DFT results

Compound  Symmetry  System  Functional  Remark  Valence band maximum below the vacuum level [eV]
Cd3SeTe2 (11-20)  P3m1, trigonal  8.9 Å thick layer  DFT-PBE  -  5.3
Mo3S4SeTe  Cm, monoclinic  freestanding sheet, 3 layers thick  DFT-PBEsol  doubtful  4.4